Computed values

trigonal Mo2N3W (P-3m1, #164), biaxially strained by -0.8% in the (0001) plane | PET-MAD-S 1.6 (machine-learned potential) | volume per atom: 10 Å³/atom
orthorhombic ordered W0.5Mo0.5N (Pmma, #51) | r2SCAN | density of states within about 0.2 eV of the Fermi energy: 0.415 states/eV per atom